## Sr2Ta2O7 (strontium pyrotantalate) (space group Cmc2_1, no. 36), +0.75% uniaxial strain along [010]
GGA-PBEsol results
total energy per atom referenced to zero strain: 0.267 meV atom⁻¹
stress along the uniaxial loading direction (positive for tension): 1.162 GPa

## Ti3VFe4 intermetallic (space group P4/mmm, no. 123)
AM05 results
remark: doubtful: it includes the strain energy of another functional's geometry
formation enthalpy: -0.38 eV per atom

## IrZn7 (space group Fm-3m)
SevenNet-l3i5 (machine-learned potential) results
formation enthalpy: -0.12 eV per atom

## C7H4Cl2O (space group P2_1, no. 4), at 4 GPa
r2SCAN+D3(BJ) results
remark: without LO-TO splitting
highest phonon wavenumber at q = 0 (without LO–TO splitting): 3245 cm^-1

## NbV2Si (space group Ama2), +0.5% biaxial strain in the (100) plane
HSE results
computed VBM–CBM gap: 0.00 eV

## Sr2IrPt3In4 (space group P-4m2)
DFT-LDA results
average DOS within approximately ±0.2 eV of the Fermi level: 0.505 states/eV per atom

## In3AlAs4 (indium aluminum arsenide) (space group Cmmm, no. 65)
r²SCAN results
volume per atom: 21.9 A^3/atom

## LiY2Cu2 (space group P4/mbm)
HSE03 results
remark: doubtful
average DOS within approximately ±0.2 eV of the Fermi level: 0.778 states/eV per atom